DFT results

HSE06 run on orthorhombic Ti2Ga(001) surface (#63), t_film = 11.3 Å (remark: doubtful: it includes the strain energy of another functional's geometry) finished: surface energy = 2.05 J/m2